DFT results

With HSE06, we obtain for Ag5Zn2Ga4 (100) (space group C2/m) (d_slab = 9.2 Å) a work function of 4.47 eV.
With PBEsol, we obtain for a neutral Cu-on-Zn antisite in Cu2ZnO4 (space group C2/c) (28-atom cell) (remark: doubtful: it relaxed to a cell whose proportions differ from the given one's by over 8%) a net spin moment of the cell of 0.999 μB and a largest spin moment on one atom of 0.469 μB.
Calculations on AgCdAlTe3 (010) (space group Cm) (d_slab = 4.4 Å) with r2SCAN+D4 yield an electron affinity of 3.14 eV.
Calculations on Pd2As3N (space group P21) with PET-MAD-S 1.6 (machine-learned potential) yield a bulk modulus of 116 GPa.
Calculations on a cadmium dopant on a niobium site (Cd(Nb)) (site 3 of 3) in BaNb7O9 (space group P4/mmm) (7.14% Cd-doped) with HSE06 yield a density of states within about 0.4 eV of the Fermi level of 0.183 states/eV per atom.
Calculations on the neutral antimony vacancy (V(Sb)) (site 4 of 8) in In7AlSb8 (space group P1) (vs. pure elements, 32 atoms/cell) with optB86b-vdW (remark: doubtful: it includes the strain energy of another functional's geometry) yield a formation energy of 2.32 eV.
Calculations on a freestanding sheet of W2Se3Te (space group Pm) (thickness of 2 layers) with SOGGA (remark: doubtful) yield a work function of 4.98 eV.
Calculations on B3InSb3As (space group Pmm2) with LAK yield a density of states within about 0.4 eV of the Fermi level of 0.117 states/eV per atom.
With HSE06, we obtain for In substituting for Ga in Hf2GaC (space group P63/mmc) (1 in 8) a density of states within about 0.4 eV of the Fermi level of 0.238 states/eV per atom.
Calculations on Ga substituting for Al (5-fold site) in Ba2In5Al3 (space group C222) (1 in 9) with MACE-MPA-0 (machine-learned potential) yield a substitution energy of -0.31 eV.
With r²SCAN, we obtain for InB5P3As3 (space group Cm) a lattice constant a of 11.38 Å, a lattice constant b of 3.369 Å and a lattice constant c of 10.05 Å.
With HISS, we obtain for the neutral zirconium vacancy (V(Zr)) in a sheet of HfZrS2Te2 (36-atom supercell) (remark: doubtful) an ionization potential of 6.24 eV.
With SG4, we obtain for Mg2Ag3PdZn2 (space group Fmmm) a density of states within about 0.4 eV of the Fermi level of 0.300 states/eV per atom.
Calculations on ScCrW4 (space group Cm) with PET-OMat-S (machine-learned potential) yield a bulk modulus of 214 GPa.
With EAM (force field), we obtain for Fe5Pt2PdNi2 (space group P4mm) an elastic constant C44 of 99.37 GPa and a Poisson's ratio (Hill average) of 0.383.
Calculations on an antimony dopant on a silver site (Sb(Ag)) in AgInTe2 (space group I-42d) (1/8 substitution) with HSE06 yield a substitution energy of 3.24 eV.
Calculations on KAgF6 (11-20) (space group R-3m) (d_slab = 7.7 Å) with HSEsol yield a calculated band gap of 3.73 eV.
With r²SCAN, we obtain for a (110) slab of PtAg (around 8 Å thick, {100} surface in the parent cubic setting) a density of states within about 0.2 eV of the Fermi level of 0.631 states/eV per atom.
Calculations on BeZnGe2As4 (space group I-4) with PBEsol (remark: without LO-TO splitting) yield a highest zone-center phonon frequency of 517 cm⁻¹.
With PBEsol, we obtain for CsKS (100) (space group P4/nmm) (d_slab = 10.1 Å) a surface energy of 0.23 J/m².
Calculations on the neutral antimony vacancy (V(Sb)) in Ga5As3Sb2 (space group I-4m2) (30-atom supercell) with HSE06 yield a calculated widest gap near the Fermi level of 0.476 eV and a calculated gap between filled and empty levels of 0.000 eV. Measurements on GaAs0.6Sb0.4 (alloy, F-43m) find a band gap of 0.95 eV (298 K, E0 transition; flash-evaporated films and bulk samples, optical measurement).
Calculations on Al substituting for As in Sc4AsTe3 (space group Cmmm) (1 in 4) with r²SCAN yield a density of states within about 0.4 eV of the Fermi level of 0.536 states/eV per atom.
With HSE06, we obtain for an indium dopant on a silicon site (In(Si)) in Mg2GeSiN4 (space group Pmn21) (1/4 substitution) a calculated widest gap near the Fermi level of 2.393 eV, a calculated gap between filled and empty levels of 0.980 eV, a net spin moment of the cell of 1 μB and a largest spin moment on one atom of 0.575 μB.
Calculations on RhCo3 (space group Pm-3m) with LDA yield a density of states within about 0.4 eV of the Fermi level of 1.587 states/eV per atom, a spin polarisation near the Fermi level of -18.33 % and a largest spin moment on one atom of 1.513 μB.